[rev-vdW-DF2] a 3-atom W cluster on chlorinated monoclinic HfO2(-111), with 2.3 terminal Cl and 6.9 bridging Cl per nm², lowest form found, including any reaction with the surface (remark: the same calculation in r2SCAN+rVV10 missed its lab check; may include a change of the surface itself; it reacts with the surface, and a lower structure may well be missing): energy gain per atom on clustering of isolated adatoms (positive if clustering is favorable) = 1.35 eV
[GGA-PBEsol] supported Rh_5 cluster on bare c-TaN(100) with a distorted substrate, lowest-energy geometry found, no chemical reaction with the support (remark: the same calculation in r2SCAN+rVV10 missed its lab check; a larger cell may hold a lower, longer shape; rests on an intact structure that is metastable against reacting with the surface; a soft, vacancy-free slab, unlike the real crystal): energy gain per atom on clustering of isolated adatoms (positive if clustering is favorable) = 0.44 eV, energy required to detach a single atom from the cluster onto the bare surface as an isolated adatom = 0.72 eV, energy per atom relative to the bulk metal = 1.00 eV, E_b/n relative to isolated gas-phase atoms (positive = bound) = 5.68 eV, dissociation energy into adsorbed 3-atom and 2-atom clusters = 0.91 eV
[GGA-PBEsol] Ta_2/O-TiN(111) (full O layer on the next N sites), lowest-energy geometry found, no chemical reaction with the support (remark: the same calculation in r2SCAN+rVV10 missed its lab check; rests on an intact structure that is metastable against reacting with the surface; an idealized termination): energy gain per atom on clustering of isolated adatoms (positive if clustering is favorable) = -1.15 eV, energy required to detach a single atom from the cluster onto the bare surface as an isolated adatom = -2.29 eV, energy per atom relative to the bulk metal = 3.30 eV, E_b/n relative to isolated gas-phase atoms (positive = bound) = 5.63 eV
[RPBE] 4-atom Au cluster on the Ti(0001) surface, lowest-energy geometry found, no chemical reaction with the support (remark: the same calculation in r2SCAN+rVV10 missed its lab check; the slab's magnetism may be an artefact): energy gain per atom on clustering of isolated adatoms (positive if clustering is favorable) = 0.01 eV, energy required to detach a single atom from the cluster onto the bare surface as an isolated adatom = 0.09 eV, energy per atom relative to the bulk metal = -1.20 eV, E_b/n relative to isolated gas-phase atoms (positive = bound) = 3.65 eV, dissociation energy into adsorbed 2-atom and 2-atom clusters = 0.13 eV
[GGA-PBEsol] supported Pd cluster of 6 atoms on α-SiO2(101) (cristobalite) with 4.9 single SiOH/nm², lowest-energy geometry found, no chemical reaction with the support (remark: the same calculation in r2SCAN+rVV10 missed its lab check; may include a change of the surface itself): energy gain per atom on clustering of isolated adatoms (positive if clustering is favorable) = 0.89 eV, energy required to detach a single atom from the cluster onto the bare surface as an isolated adatom = 1.46 eV, energy per atom relative to the bulk metal = 1.95 eV, E_b/n relative to isolated gas-phase atoms (positive = bound) = 2.49 eV, dissociation energy into adsorbed 4-atom and 2-atom clusters = 2.31 eV
[GGA-PBEsol] Mo_5/1T-HfS2 (monolayer), lowest-energy geometry found, no chemical reaction with the support (remark: the same calculation in r2SCAN+rVV10 missed its lab check; rests on an intact structure that is metastable against reacting with the surface; the flat form isn't level): energy gain per atom on clustering of isolated adatoms (positive if clustering is favorable) = 0.29 eV, energy required to detach a single atom from the cluster onto the bare surface as an isolated adatom = 0.16 eV, energy per atom relative to the bulk metal = 2.19 eV, E_b/n relative to isolated gas-phase atoms (positive = bound) = 4.93 eV, dissociation energy into adsorbed 3-atom and 2-atom clusters = 2.61 eV
[RPBE] 4-atom Ag cluster on the Cu(111) surface, lowest-energy geometry found, no chemical reaction with the support (remark: the same calculation in r2SCAN+rVV10 missed its lab check): energy gain per atom on clustering of isolated adatoms (positive if clustering is favorable) = 0.03 eV, energy required to detach a single atom from the cluster onto the bare surface as an isolated adatom = 0.13 eV, energy per atom relative to the bulk metal = 0.14 eV, E_b/n relative to isolated gas-phase atoms (positive = bound) = 1.88 eV, dissociation energy into adsorbed 2-atom and 2-atom clusters = 0.11 eV
[GGA-PBEsol] a 6-atom Pt cluster on Ru(0001), lowest form found, unreacted with the surface (remark: the same calculation in r2SCAN+rVV10 missed its lab check; a larger cell may hold a lower, longer shape): energy gain per atom on clustering of isolated adatoms (positive if clustering is favorable) = 0.50 eV, energy required to detach a single atom from the cluster onto the bare surface as an isolated adatom = 0.99 eV, energy per atom relative to the bulk metal = 0.08 eV, dissociation energy into adsorbed 4-atom and 2-atom clusters = 1.43 eV, dissociation energy into adsorbed 3-atom and 3-atom clusters = 1.14 eV
[rev-vdW-DF2] 4-atom molybdenum cluster supported on hydroxylated α-Al2O3(0001) bearing 15.3 bridging OH per square nanometre, lowest-energy geometry found, no chemical reaction with the support (remark: the same calculation in r2SCAN+rVV10 missed its lab check; rests on an intact structure that is metastable against reacting with the surface): energy gain per atom on clustering of isolated adatoms (positive if clustering is favorable) = 2.88 eV, energy required to detach a single atom from the cluster onto the bare surface as an isolated adatom = 3.95 eV
[HSE06+D3(BJ)//r²SCAN+rVV10] W_4 on monolayer h-BN, lowest-energy geometry found, no chemical reaction with the support (remark: the same calculation in r2SCAN+rVV10 missed its lab check; the flat form isn't level): energy gain per atom on clustering of isolated adatoms (positive if clustering is favorable) = 3.07 eV, E_b/n relative to isolated gas-phase atoms (positive = bound) = 3.51 eV, dissociation energy into adsorbed 2-atom and 2-atom clusters = 5.34 eV
[GGA-PBEsol] 2-atom Ir cluster on Si(100)-(2×1):F with one F on each dimer atom, most stable isomer identified, with any surface reaction (remark: the same calculation in r2SCAN+rVV10 missed its lab check; an atom lies within the surface; it reacts with the surface, and a lower structure may well be missing): energy gain per atom on clustering of isolated adatoms (positive if clustering is favorable) = 0.21 eV, energy per atom relative to the bulk metal = 1.07 eV, E_b/n relative to isolated gas-phase atoms (positive = bound) = 7.30 eV
[GGA-PBEsol] a 2-atom Ti cluster on bare RuO2(110), lowest form found, including any reaction with the surface (remark: the same calculation in r2SCAN+rVV10 missed its lab check; it reacts with the surface, and a lower structure may well be missing; the slab's magnetism may be an artefact): energy gain per atom on clustering of isolated adatoms (positive if clustering is favorable) = 0.97 eV, energy per atom relative to the bulk metal = -3.46 eV, E_b/n relative to isolated gas-phase atoms (positive = bound) = 9.29 eV
[GGA-PBEsol] 4-atom Pd cluster on the Mo(110) surface, lowest-energy geometry found, no chemical reaction with the support (remark: the same calculation in r2SCAN+rVV10 missed its lab check): energy gain per atom on clustering of isolated adatoms (positive if clustering is favorable) = 0.14 eV, energy required to detach a single atom from the cluster onto the bare surface as an isolated adatom = 0.22 eV, energy per atom relative to the bulk metal = -0.51 eV, E_b/n relative to isolated gas-phase atoms (positive = bound) = 4.96 eV, dissociation energy into adsorbed 2-atom and 2-atom clusters = 0.29 eV
[GGA-PBEsol] Mg_3 cluster supported on a WSe2 monolayer, lowest-energy geometry found, no chemical reaction with the support (remark: the same calculation in r2SCAN+rVV10 missed its lab check): energy gain per atom on clustering of isolated adatoms (positive if clustering is favorable) = 0.36 eV, energy required to detach a single atom from the cluster onto the bare surface as an isolated adatom = 0.71 eV, energy per atom relative to the bulk metal = 1.06 eV, E_b/n relative to isolated gas-phase atoms (positive = bound) = 0.66 eV
[r²SCAN+rVV10] 6-atom Fe cluster on the W(110) surface, lowest-energy geometry found, no chemical reaction with the support (remark: this method missed its lab check): energy gain per atom on clustering of isolated adatoms (positive if clustering is favorable) = 0.24 eV, energy required to detach a single atom from the cluster onto the bare surface as an isolated adatom = 0.38 eV, energy per atom relative to the bulk metal = 0.14 eV, E_b/n relative to isolated gas-phase atoms (positive = bound) = 4.75 eV, dissociation energy into adsorbed 4-atom and 2-atom clusters = 0.45 eV, dissociation energy into adsorbed 3-atom and 3-atom clusters = 0.43 eV
[HSE06+D3(BJ)//r²SCAN+rVV10] 2-atom Co nanocluster on the (0001) face of 4H-SiC, with one hydrogen atom bound to each outermost silicon atom, most stable isomer identified, with any surface reaction (remark: the same calculation in r2SCAN+rVV10 missed its lab check; it reacts with the surface, and a lower structure may well be missing): energy gain per atom on clustering of isolated adatoms (positive if clustering is favorable) = 0.22 eV, E_b/n relative to isolated gas-phase atoms (positive = bound) = 1.80 eV
[GGA-PBEsol] 6-atom Mo cluster on bare C54-TiSi2(001), lowest-energy geometry found, no chemical reaction with the support (remark: the same calculation in r2SCAN+rVV10 missed its lab check; rests on an intact structure that is metastable against reacting with the surface; the thin slab distorts; the surface is metastable, as it has a lower form): energy gain per atom on clustering of isolated adatoms (positive if clustering is favorable) = 0.86 eV, energy required to detach a single atom from the cluster onto the bare surface as an isolated adatom = 0.72 eV, energy per atom relative to the bulk metal = 1.24 eV, E_b/n relative to isolated gas-phase atoms (positive = bound) = 5.88 eV, dissociation energy into adsorbed 4-atom and 2-atom clusters = 0.77 eV, dissociation energy into adsorbed 3-atom and 3-atom clusters = 1.60 eV
[rev-vdW-DF2] Ru_2 on β-Si3N4(10-10) (4.5 NH2 nm⁻² and 4.5 NH nm⁻²), lowest-energy geometry found, no chemical reaction with the support (remark: the same calculation in r2SCAN+rVV10 missed its lab check; may include a change of the surface itself; a lower flat form between the capping groups may have been missed; rests on an intact structure that is metastable against reacting with the surface): energy gain per atom on clustering of isolated adatoms (positive if clustering is favorable) = 0.90 eV, energy required to detach a single atom from the cluster onto the bare surface as an isolated adatom = 1.80 eV
[GGA-PBEsol] Mo_4/TiC(100) (clean surface), lowest-energy geometry found, no chemical reaction with the support (remark: the same calculation in r2SCAN+rVV10 missed its lab check): energy gain per atom on clustering of isolated adatoms (positive if clustering is favorable) = 1.23 eV, energy per atom relative to the bulk metal = 1.45 eV, E_b/n relative to isolated gas-phase atoms (positive = bound) = 5.67 eV, dissociation energy into adsorbed 2-atom and 2-atom clusters = 3.04 eV
[r²SCAN+rVV10] a 2-atom Rh cluster on bare InP(110), lowest form found, including any reaction with the surface (remark: this method missed its lab check; an atom lies within the surface; it reacts with the surface, and a lower structure may well be missing): energy gain per atom on clustering of isolated adatoms (positive if clustering is favorable) = 1.16 eV, energy per atom relative to the bulk metal = 0.35 eV, E_b/n relative to isolated gas-phase atoms (positive = bound) = 5.43 eV
[GGA-PBEsol] 2-atom Rh cluster on the Ir(111) surface, lowest-energy geometry found, no chemical reaction with the support (remark: the same calculation in r2SCAN+rVV10 missed its lab check): energy gain per atom on clustering of isolated adatoms (positive if clustering is favorable) = 0.24 eV, energy required to detach a single atom from the cluster onto the bare surface as an isolated adatom = 0.48 eV, energy per atom relative to the bulk metal = 1.16 eV, E_b/n relative to isolated gas-phase atoms (positive = bound) = 5.51 eV
[GGA-PBEsol] Ru_4/MgO(100) (clean surface), lowest-energy geometry found, no chemical reaction with the support (remark: the same calculation in r2SCAN+rVV10 missed its lab check): energy gain per atom on clustering of isolated adatoms (positive if clustering is favorable) = 2.66 eV, energy required to detach a single atom from the cluster onto the bare surface as an isolated adatom = 4.21 eV, energy per atom relative to the bulk metal = 3.43 eV, E_b/n relative to isolated gas-phase atoms (positive = bound) = 4.34 eV, dissociation energy into adsorbed 2-atom and 2-atom clusters = 4.40 eV
[r²SCAN+rVV10] 6-atom Mo cluster on bare Si0.5Ge0.5(100), with buckled dimers (p(2×2)), lowest-energy geometry found, no chemical reaction with the support (remark: this method missed its lab check; may include a change of the surface itself; an atom lies within the surface; a larger cell may hold a lower, longer shape; rests on an intact structure that is metastable against reacting with the surface): energy gain per atom on clustering of isolated adatoms (positive if clustering is favorable) = 0.67 eV, energy required to detach a single atom from the cluster onto the bare surface as an isolated adatom = 0.87 eV, energy per atom relative to the bulk metal = 1.47 eV, E_b/n relative to isolated gas-phase atoms (positive = bound) = 4.52 eV, dissociation energy into adsorbed 3-atom and 3-atom clusters = 0.74 eV
[r²SCAN+rVV10] supported tungsten cluster of 3 atoms on uncovered CoSi2(111) (Si-Co-Si trilayer-terminated), lowest-energy geometry found, no chemical reaction with the support (remark: this method missed its lab check; rests on an intact structure that is metastable against reacting with the surface): energy gain per atom on clustering of isolated adatoms (positive if clustering is favorable) = -0.94 eV, energy required to detach a single atom from the cluster onto the bare surface as an isolated adatom = -0.47 eV, energy per atom relative to the bulk metal = 1.56 eV, E_b/n relative to isolated gas-phase atoms (positive = bound) = 6.79 eV